Mg<sub>3</sub>NiF<sub>8</sub> in P2/m, #10, neutral vacant fluorine site (site 3 of 4), periodic cell with 24 atoms | PBEsol | average outward displacement of the defect's nearest neighbors: 0.006 angstrom | largest displacement of a host atom: 0.121 angstrom
InAlO3 in R3c, neutral In vacancy, 40-atom cell | PBE | average outward displacement of the defect's nearest neighbors: 0.140 angstrom | largest displacement of a host atom: 0.199 angstrom
MgGeO<sub>3</sub> in P1, #1, neutral vacant magnesium site (6-fold site), periodic cell with 30 atoms | PBE | average outward displacement of the defect's nearest neighbors: 0.176 angstrom | largest displacement of a host atom: 0.434 angstrom
CaB<sub>6</sub> in Pm-3m, #221, neutral vacant calcium site, periodic cell with 56 atoms | r²SCAN | average outward displacement of the defect's nearest neighbors: -0.006 angstrom | largest displacement of a host atom: 0.009 angstrom
ordered Mg<sub>0.6</sub>Zn<sub>0.4</sub>O in C2/m, #12, neutral vacant oxygen site (next to 5 Mg and 1 Zn), periodic cell with 30 atoms | LDA | average outward displacement of the defect's nearest neighbors: -0.022 angstrom | largest displacement of a host atom: 0.472 angstrom
B1 ZnO, neutral vacant zinc site, periodic cell with 32 atoms | r²SCAN | average outward displacement of the defect's nearest neighbors: 0.150 angstrom | largest displacement of a host atom: 0.150 angstrom
Hf<sub>5</sub>Al<sub>2</sub>C<sub>3</sub> in R-3m, #166, neutral vacant carbon site (site 2 of 2), periodic cell with 30 atoms | PBE | average outward displacement of the defect's nearest neighbors: 0.062 angstrom | largest displacement of a host atom: 0.067 angstrom
Na<sub>2</sub>ZnS<sub>2</sub> in Ibam, #72, neutral zinc-on-sodium antisite defect, periodic cell with 30 atoms | PBE | average outward displacement of the defect's nearest neighbors: -0.041 angstrom | largest displacement of a host atom: 0.129 angstrom
TaTiB<sub>4</sub> in P6/mmm, #191, neutral vacant titanium site, periodic cell with 24 atoms | PBEsol | average outward displacement of the defect's nearest neighbors: -0.028 angstrom | largest displacement of a host atom: 0.029 angstrom
MoRuN<sub>2</sub> in P6<sub>3</sub>/mmc, #194, neutral vacant molybdenum site, periodic cell with 32 atoms | r²SCAN | average outward displacement of the defect's nearest neighbors: 0.070 angstrom | largest displacement of a host atom: 0.498 angstrom
W3MoS2Se6 in Pm, neutral W vacancy (site 1 of 3), 24-atom cell | PBE+D3(BJ) | average outward displacement of the defect's nearest neighbors: -0.004 angstrom | largest displacement of a host atom: 0.463 angstrom
Fe2Se3O9 in P63/m, neutral Fe-on-Se antisite, 28-atom cell | r²SCAN (remark: not the ground state) | average outward displacement of the defect's nearest neighbors: 0.096 angstrom | largest displacement of a host atom: 0.139 angstrom
Cu<sub>2</sub>ZnSnS<sub>4</sub> in I-42m, #121, neutral vacant zinc site, periodic cell with 32 atoms | PBEsol | average outward displacement of the defect's nearest neighbors: -0.114 angstrom | largest displacement of a host atom: 0.116 angstrom
trigonal Mo2 S1 Se1 Te2 in P3m1, neutral S-on-Mo antisite defect (SMo) (next to 3 S and 3 Te), 24-atom cell | rev-vdW-DF2 | average outward displacement of the defect's nearest neighbors: 0.100 angstrom | largest displacement of a host atom: 0.128 angstrom
WTiC<sub>2</sub> in P-6m2, #187, neutral vacant titanium site, periodic cell with 32 atoms | r²SCAN | average outward displacement of the defect's nearest neighbors: -0.019 angstrom | largest displacement of a host atom: 0.061 angstrom
MgAg<sub>2</sub> in Cmcm, #63, neutral vacant silver site, periodic cell with 36 atoms | PBEsol | average outward displacement of the defect's nearest neighbors: -0.029 angstrom | largest displacement of a host atom: 0.161 angstrom
GeSi<sub>2</sub> in C2/m, #12, neutral vacant silicon site (site 3 of 4), periodic cell with 72 atoms | r²SCAN | average outward displacement of the defect's nearest neighbors: -0.555 angstrom | largest displacement of a host atom: 2.219 angstrom
HfTi<sub>2</sub>TaSi<sub>8</sub> in Pm, #6, neutral hafnium-on-titanium antisite defect (site 2 of 2), periodic cell with 24 atoms | r²SCAN | average outward displacement of the defect's nearest neighbors: 0.042 angstrom | largest displacement of a host atom: 0.059 angstrom
W<sub>2</sub>Mo<sub>2</sub>S<sub>3</sub>Se<sub>5</sub> in P3m1, #156, neutral molybdenum-on-tungsten antisite defect (site 1 of 2), periodic cell with 36 atoms | rVV10 | average outward displacement of the defect's nearest neighbors: 0.001 angstrom | largest displacement of a host atom: 0.008 angstrom
ordered Mg<sub>0.75</sub>Zn<sub>0.25</sub>O in Pm, #6, neutral zinc-on-magnesium antisite defect (site 2 of 3), periodic cell with 32 atoms | PBEsol | average outward displacement of the defect's nearest neighbors: 0.011 angstrom | largest displacement of a host atom: 0.033 angstrom
As<sub>2</sub>Te<sub>3</sub> in C2/m, #12, neutral vacant tellurium site (site 1 of 3), periodic cell with 30 atoms | PBE+D3(BJ) | average outward displacement of the defect's nearest neighbors: 0.055 angstrom | largest displacement of a host atom: 0.108 angstrom
Ba<sub>2</sub>LaCu<sub>2</sub>TaO<sub>8</sub> in P4/mmm, #123, neutral lanthanum-on-barium antisite defect, periodic cell with 28 atoms | PBE | average outward displacement of the defect's nearest neighbors: -0.073 angstrom | largest displacement of a host atom: 0.146 angstrom
ordered InP<sub>0.75</sub>As<sub>0.25</sub> in Amm2, #38, neutral vacant arsenic site, periodic cell with 32 atoms | PBEsol | average outward displacement of the defect's nearest neighbors: -0.319 angstrom | largest displacement of a host atom: 0.400 angstrom
cristobalite-type BAsO<sub>4</sub> in I-4, #82, neutral boron-on-arsenic antisite defect, periodic cell with 30 atoms | r²SCAN | average outward displacement of the defect's nearest neighbors: -0.258 angstrom | largest displacement of a host atom: 0.321 angstrom
A15 Nb3Pt in Pm-3n, neutral Nb vacancy, 32-atom cell | PBEsol | average outward displacement of the defect's nearest neighbors: -0.032 angstrom | largest displacement of a host atom: 0.104 angstrom
Mg<sub>3</sub>MnTe<sub>4</sub> in P-4m2, #115, neutral vacant tellurium site (next to 4 Mg), periodic cell with 32 atoms | PBE | average outward displacement of the defect's nearest neighbors: -0.290 angstrom | largest displacement of a host atom: 0.650 angstrom
NiSi3P4 in Fmm2, neutral Si-on-Ni antisite, under +0.75% of biaxial strain in the (110) plane, 32-atom cell | PBEsol | average outward displacement of the defect's nearest neighbors: 0.121 angstrom | largest displacement of a host atom: 0.176 angstrom
PdTa<sub>2</sub>S<sub>3</sub>Se<sub>3</sub> in Cm, #8, neutral vacant tantalum site (next to 4 S and 3 Se), periodic cell with 27 atoms | r2SCAN+D3(BJ) | average outward displacement of the defect's nearest neighbors: -0.102 angstrom | largest displacement of a host atom: 1.528 angstrom
B<sub>3</sub>As<sub>2</sub>Sb in P3m1, #156, neutral antimony-on-arsenic antisite defect (site 1 of 2), periodic cell with 24 atoms | PBEsol | average outward displacement of the defect's nearest neighbors: 0.107 angstrom | largest displacement of a host atom: 0.142 angstrom
ordered CdS<sub>0.6</sub>Se<sub>0.4</sub> in Cm, #8, neutral cadmium-on-selenium antisite defect (site 1 of 2), periodic cell with 30 atoms | r²SCAN | average outward displacement of the defect's nearest neighbors: 0.136 angstrom | largest displacement of a host atom: 0.397 angstrom
ordered AlAs<sub>0.5</sub>Sb<sub>0.5</sub> in R3m, #160, neutral vacant aluminum site (next to 1 As and 3 Sb), +1.5% biaxial strain in the (0001) plane (cubic {111}), 52-atom supercell | LDA | average outward displacement of the defect's nearest neighbors: -0.380 angstrom | largest displacement of a host atom: 0.439 angstrom
W3GeSi5 in Fmm2, neutral W vacancy (next to 1 Ge and 9 Si), 27-atom cell | PBEsol | average outward displacement of the defect's nearest neighbors: -0.029 angstrom | largest displacement of a host atom: 0.105 angstrom